Calculated properties

r2SCAN+rVV10 predicts that the band of the twist of CH2 bonded to two C (one mode per cell) at the reacting site after the step O-H* + Si(nPr)Cl3 → O-Si(nPr)Cl2* + HCl on amorphous SiO2 with 4.1 OH/nm² (1.5 nm² surface cell) (remark: not checked against measurements; one small patch, and a learned potential made the glass; the product may have lower forms) has an IR intensity per cell from the dynamic dipole normal to the surface of 0.1 km/mol. DFT (PBEsol) gives the band of the Si-H stretch of SiH bonded to Ge and two Si (one mode per cell) at the reacting site after the step SiH3CH3(g) → SiH2CH3* + H* (at the two atoms of one dimer (bare Si and bare Ge)) on clean Si(001)-2×1 (2.4 nm² cell) (remark: not checked against measurements; the product may have lower forms) an IR intensity per cell from the dynamic dipole normal to the surface of 8.1 km/mol.